Computed values

| crystal | system | theory | remark | ⁷¹Ga quadrupolar coupling constant C_Q [MHz] | electric-field-gradient (EFG) asymmetry η |
|---|---|---|---|---|---|
| underdense amorphous InGaZnO4 of density 5.24 g/cm³ | Ga atom (neighbours O at 1.83, 1.85 and 1.90 Å; H at 1.60 Å; nearest metal Zn at 3.13 Å; 1.6 Å from the defect) at an O vacancy holding one H (charge +1; as H on metal; the missing O was bonded to 2 In, 1 Ga and 1 Zn; nearest metals Ga at 1.8 Å, Zn at 2.0 Å, In at 2.5 Å, In at 3.1 Å and In at 3.7 Å) | HSE06 on r2SCAN geometries | such values missed their lab check; a learned potential made the glass | -19.8 | 0.80 |